Compound & Case & Functional & Remark & Result \\
\hline
F-capped α-cristobalite SiO2 (101) facet (4.9 F per nm² before adsorption) loaded with 3.7 adsorbed HF per nm² & A = 1.63 nm² per surface cell & r2SCAN+rVV10 & a rebuilt layer, which a real surface needn't reach; from a provisional projection & ⟨ICOHP⟩ of intact O–Si back bonds, before modification, surface O sites taking up 1 added H -9.09 eV; post-modification mean ICOHP of surviving back bonds to Si at surface O bonded to 1 added H -9.44 eV \\
4H-SiC(0001), with one H on each top Si atom, after adsorbing 4.1 H per nm² & 0.98 nm² cell & r2SCAN+rVV10 & a rebuilt layer, which a real surface needn't reach; from a provisional projection; on the hexagonally stacked one of this polytype's two terraces & average ICOHP of the intact C–Si back bonds before surface modification (lifted surface C bonded to 2 added H) -7.02 eV; avg. intact C-Si back-bond ICOHP (after modification, lifted surface C bonded to 2 added H) -7.20 eV \\
HF-covered Si(100), 6.8 molecules/nm² adsorbed on the clean p(2×2) buckled-dimer reconstruction & A = 1.18 nm² per surface cell & r2SCAN+rVV10 & a rebuilt layer, which a real surface needn't reach; from a provisional projection & average back-bond ICOHP to Si before surface modification (bonds that stay intact, surface Si that receives 1 added H) -5.35 eV; mean ICOHP of the intact Si–Si back bonds after modification, for surface Si bonded to 1 added H -5.51 eV \\
β-Si3N4(0001) with 6.0 F and 6.0 NH per nm², after adsorbing 2.7 HF per nm² & 1.50 nm² cell & r2SCAN+rVV10 & a rebuilt layer, which a real surface needn't reach; from a provisional projection & ⟨ICOHP⟩ of intact N–Si back bonds, before modification, surface N sites taking up 1 added H -8.19 eV; post-modification mean ICOHP of surviving back bonds to Si at surface N bonded to 1 added H -8.79 eV \\